AlInTe2 [R3m, no. 160] by LDA => near-Fermi-level density of states (DOS, window half-width ≈ 0.2 eV) 0.220 states/eV per atom, average Fermi velocity 5.669 10⁵ m/s
CrPb2 [P6222, no. 180] by PBEsol => net magnetic moment μ 1.35 μB/atom
GeNi4TiZn2 [P4/mmm, no. 123], P4/mmm order with 67% unlike pairs by PBEsol => computed energy band gap 0.00 eV
MnPd [P4/mmm, no. 123], +3% biaxial strain in the (001) plane by EV93 (remark: not the ground state) => near-Fermi-level density of states (DOS, window half-width ≈ 0.2 eV) 0.472 states/eV per atom, average Fermi velocity 5.963 10⁵ m/s, spin polarisation in the vicinity of the Fermi level -41.06 %, highest spin moment of any atom 3.966 Bohr magnetons [lab value: unstrained MnPd (CuAuI type, P4/mmm): ordered moment = 4.4 μB (for Mn, 298 K, neutron diffraction)]
C2P2Ti3V [P-3m1, no. 164] by PET-OMat-S (machine-learned potential) => E_form -0.97 eV/atom
NScTi2 [R-3m, no. 166], on the lattice of Ti2GaN by HSE06 => ΘD (elastic) 559.9 K
CrPd5Te [P4/mmm, no. 123], at 16 GPa by r2SCAN => atomic volume 15.5 Å³/atom
Ni5GaP [P4/mmm], -2% biaxial strain in the (100) plane by PBEsol => computed energy band gap 0.00 eV
CuNiP2Sr2 [P-6m2, no. 187] by PBEsol => second-order elastic constant C33 120.1 GPa, second-order elastic constant C44 42.71 GPa, Poisson's ratio (Hill) 0.252, longitudinal wave speed cL in a polycrystal 5.352 km/s, transverse acoustic velocity vT in polycrystalline form 3.082 km/s, ΘD (elastic) 377.4 K
HgMnF6 [C2/m] by HSE06 => computed energy band gap 4.46 eV
Pb2I3Br [P-3m1], on the lattice of Ba2I3Br by HSE06 => computed energy band gap 2.16 eV
Ge4HfTi5 [P4/m, no. 83] by SCAN => near-Fermi-level density of states (DOS, window half-width ≈ 0.2 eV) 0.785 states/eV per atom
SrSiNbVO8 [P3] by PBEsol => E_form -2.70 eV/atom
Mg5Y [C2/m, no. 12] by BEEF-vdW => atomic volume 24.7 Å³/atom
La2Pd4Sn3Si [P-4m2] by optB86b-vdW => near-Fermi-level density of states (DOS, window half-width ≈ 0.2 eV) 0.566 states/eV per atom
N4TaZr4 [I4/m, no. 87] by BEEF-vdW => computed energy band gap 0.00 eV
A15 SnV3, -1.5% biaxial strain in the (111) plane by PBEsol+DMFT => largest persistent d-electron local moment in the paramagnet 0.380 Bohr magnetons, highest instantaneous on-site magnetic moment of the d electrons 1.951 Bohr magnetons, QP mass enhancement 1.400
InY2Zn [Imm2, no. 44] by HSE12 => computed energy band gap 0.00 eV
defect chalcopyrite cobalt thiogallate, spins up-up-down by r2SCAN => net magnetic moment μ 0.14 μB/atom
BiP3Sc4 [Pm-3m, no. 221] by PBEsol => bulk modulus K 91 GPa
Cu2O4Sr [I41/a, no. 88] by r2SCAN => E_form -1.48 eV/atom
CuPtScTl [F-43m, no. 216] by HSE06 => atomic volume 17.5 Å³/atom
Ga7N2P2Sb3 [R3m, no. 160] by PET-OMat-S (machine-learned potential) => lowest optical phonon frequency at Γ (imaginary shown as negative) 23.13 cm-1
BaFScSi [P4/nmm, no. 129] by SCAN+rVV10 => E_form -1.94 eV/atom
Nb3Ru5Ti2 [P4/mmm, no. 123], +4.5% shear strain between [001] and [110] by AM05 => computed energy band gap 0.00 eV
Cu2Ni6Pb11Sn [Pm, no. 6] by SOGGA11 (remark: doubtful: it includes the strain energy of another functional's geometry) => E_form -0.02 eV/atom
P2SiZr6 [P-62m, no. 189] by BEEF-vdW => near-Fermi-level density of states (DOS, window half-width ≈ 0.2 eV) 0.332 states/eV per atom
Ge4SSnTe4 [R-3m, no. 166], at 1 GPa by BEEF-vdW => atomic volume 27.1 Å³/atom
GeIn2SnTe4 [P-1, no. 2], P2/m order by PBEsol => near-Fermi-level density of states (DOS, window half-width ≈ 0.4 eV) 0.407 states/eV per atom
ZrAuF6 [Fm-3m] by r2SCAN => atomic volume 19.3 Å³/atom
body-centered cubic strontium by r2SCAN => cell parameter a 4.812 Å, ρ 2.612 g cm⁻³, average distance from each atom to its closest neighbor 4.167 Å, d_min(Sr–first shell) 4.167 Å, distance from Sr to its farthest first-shell neighbor 4.167 Å [lab value: a = 4.85 Å (γ, bcc, high-temperature phase, stable above 813 K), density = 2.52 g/cm³ (γ, bcc, high-temperature phase, actual measurement temperature unclear)]
B19 TiPt [Pmma], +4.5% uniaxial strain along [010] by r2SCAN => distance from Pt to its farthest first-shell neighbor 2.910 Å, average transverse strain -1.124 %